formula, space group, theory, optical birefringence, refraction index
Hf₃SnO₈, "P1, #1", "r2SCAN, of the electrons alone, at long wavelengths", 0.083, 2.112
Gd₃FeO₆, "Cmc2₁, #36", "HSE06, on the structure from r2SCAN, of the electrons alone, at long wavelengths", 0.045, 2.017
La2Ti2O7, Cmc21, "HSE06, of the electrons alone, at long wavelengths", 0.070, 2.166
Gd₂Si₂O₇, "P-1, #2", "HSE06, on the structure from r2SCAN, of the electrons alone, at long wavelengths", 0.036, 1.803